Computed values

zinc-blende aluminum monophosphide
functional: r2SCAN
remark: signs depend on the cell's orientation
ionic contribution to the clamped EO tensor element r41: 0.47 pm/V

MgBeS2 (space group I-42d)
functional: r2SCAN
remark: signs depend on the cell's orientation
ionic contribution to the clamped EO tensor element r41: 0.72 pm/V
ionic contribution to the clamped EO tensor element r63: 0.71 pm/V